DFT results

| Formula | Case | Theory | Remark | +2/+1 CTL referenced to the VBM of amorphous InGa<sub>3</sub>Zn<sub>2</sub>O<sub>8</sub> [eV] |
|---|---|---|---|---|
| O vacancy with 2 added F atoms near the amorphous HfO<sub>2</sub>/amorphous InGa<sub>3</sub>Zn<sub>2</sub>O<sub>8</sub> interface | 0.1 Å into the amorphous HfO2 from interface 2 | TASK | one site in one model; a metastable level in HSE06; the glass itself may hold the carrier; includes a wider rearrangement of the stack; involves a charge at which the stack's own anions bond to each other; the same calculation in HSE06 missed its lab check | 0.11 |